First-principles data

* Ir5Pt (0 1 0) (Cmmm, no. 65), thickness t = 11.6 Å: rev-vdW-DF2 (remark: doubtful) density of states within about 0.2 eV of the Fermi level 1.254 states/eV per atom